| compound | space group | case | theory | remark | eigenvalue of A(²⁹Si) closest to zero [MHz] | intermediate-magnitude principal value of the ²⁹Si hyperfine tensor [MHz] | largest-magnitude principal component of A(²⁹Si) [MHz] |
|---|---|---|---|---|---|---|---|
| diamond cubic Si | Fd-3m | N on Si's site next to a vacancy of Si, charge 0, spin 1/2, about Cs symmetry, nucleus: Si with 4 Si at 2.34 to 2.38 Å, 5.9 Å from the atom with the most spin, mean of 2 alike | DFT-HSE06 | the isotropic part lacks core polarization | -16.0 | -16.2 | -26.7 |